(101) surface of α-cristobalite SiO2 with 4.9 Q³ silanols/nm², band of the bend of OH bonded to Si (mixed with the motion of the slab's own bonds; the lower in wavenumber of 2 such; 2 modes per cell) at the reacting site after the step O-SiMe3* + ZrCl4 → O-ZrCl3* + SiMe3Cl (earlier: SiMe3(NMe2) binds at O-H and loses NMe2 as HNMe2), cell covering 1.6 square nanometres / r2SCAN+rVV10 (remark: such values missed their lab check in r2SCAN+rVV10; the product may have lower forms; less sure, as it couples to atoms that were held) / harmonic wavenumber of the band's lowest mode 858 cm-1 / harmonic wavenumber of the band's highest mode 873 cm-1 / harmonic wavenumber (as seen by a field normal to the surface) 873 cm-1 / harmonic wavenumber (as seen by a field parallel to the surface) 861 cm-1